First-principles data

Formula, Symmetry, Case, Method, Remark, Result
platinum dialuminide, "Fm-3m, cubic", "one C atom captured by the Al monovacancy, 4 Al and 1 Pt around the C atom, Pt of the host moved out of lattice position", RPBE on rescaled r2SCAN geometries, "not checked against measurements; a lower, broken-up form of the interstitial isn't counted", "interstitial C–vacancy binding energy without zero-point correction (positive = attractive) 0.89 eV; C–vacancy binding energy (relative to interstitial C, positive for attraction, with r2SCAN ZPE correction) 0.90 eV"
zirconium(III) nitride, "Fm-3m, cubic", "one C atom captured by the N monovacancy, C in 6-fold Zr coordination", PBEsol on rescaled r2SCAN geometries, not checked against measurements, "interstitial C–vacancy binding energy without zero-point correction (positive = attractive) 5.89 eV; C–vacancy binding energy (relative to interstitial C, positive for attraction, with r2SCAN ZPE correction) 5.89 eV"
dititanium nitride, "P42/mnm, tetragonal", "one C atom captured by the N monovacancy, C in 6-fold Ti coordination", RPBE on rescaled r2SCAN geometries, "not checked against measurements; the lowest interstitial has a host atom off its site, which may take a high barrier to reach; in the undisturbed crystal it would dissolve less, bind to vacancies much more strongly and perhaps move faster", "interstitial C–vacancy binding energy without zero-point correction (positive = attractive) 1.96 eV; C–vacancy binding energy (relative to interstitial C, positive for attraction, with r2SCAN ZPE correction) 1.96 eV"
AuAl2, Fm-3m, "C trapped at a vacancy of Au, C next to 6 Al", r²SCAN, not checked against measurements, "interstitial C–vacancy binding energy without zero-point correction (positive = attractive) 2.67 eV; E_b of interstitial C to the vacancy (with ZPE, E_b > 0 for attraction) 2.72 eV"